Task: estimate the DD-r2SCAN result for niobium replacing hafnium in m-hafnium oxide (most favourable atomic arrangement for each defect charge) (remark: the supercell may bias an open shell's anisotropy; not checked against measurements).
Answer: lowest principal value of the elastic dipole (positive if it expands the crystal) (charge -1, Fermi level at the valence band top) 0.5 eV, middle principal value of the elastic dipole (positive if it expands the crystal) (charge -1, Fermi level at the valence band top) 2.0 eV and highest principal value of the elastic dipole (positive if it expands the crystal) (charge -1, Fermi level at the valence band top) 7.2 eV

Q: What does rev-vdW-DF2 give for the band of the antisymmetric N-H stretch of NH2 bonded to Hf (one mode per cell) at the reacting site before the step N-Hf(NH2)(NMe2)2* + NH3 → N-Hf(NH2)2(NMe2)* + HNMe2 (earlier: Hf(NMe2)4 binds at N-H and loses NMe2 as HNMe2, then NH3 replaces the grafted group's NMe2 with NH2, releasing HNMe2) on β-Si3N4(0001) with 6.0 NH2 and 6.0 NH per nm² (1.5 nm² cell) (remark: not checked against measurements)?
A: The infrared intensity (per cell, field normal to the surface) is 0.5 km/mol.

Task: estimate the PBEsol ΔSCF on r2SCAN+rVV10 geometries result for a C atom (in a molecule with no bond to the surface; bonded to O and 2 C; one of 2 alike) of intact adsorbed 2,2,6,6-tetramethyl-3,5-heptanedione (enol) on (101) face of alpha-cristobalite SiO2 with 2.4 O-bound trimethylsilyl groups and 2.4 OH groups per square nanometre (surface coverage 0.61 nm⁻²) (remark: its lab check passed, but had no case like this; one of several forms of this termination).
Answer: core-level C 1s binding energy (from the vacuum level of the adsorbate-free surface, calibrated to one measured line) 292.14 eV

Q: What does CCSD(T)//ωB97X-D3(BJ) give for the gas-phase dissociative electron attachment e⁻ + Sb(NMe2)3 → Sb(NMe2)2⁻ + NMe2 (remark: not checked against measurements)?
A: The thermochemical threshold energy at 0 K is 1.28 eV.